First-principles data

Q: What does r2SCAN+rVV10 give for Sr$_{3}$ZnBi [C2/m]?
A: The mean atoms-in-molecules (AIM) basin volume for Sr is 28.4 Å3, the mean atoms-in-molecules (AIM) basin volume for Zn is 41.9 Å3 and the mean atoms-in-molecules (AIM) basin volume for Bi is 61.1 Å3.

Task: estimate the r2SCAN with HSE06 band edges result for Mg on Ga's site in monoclinic GaAlO3 [C2/m] (in the growth that favours it most) (remark: further charges may be stable).
Answer: ΔH$_{f}$ (E$_{F}$ = E$_{VBM}$ + E$_{g}$/2) 1.23 eV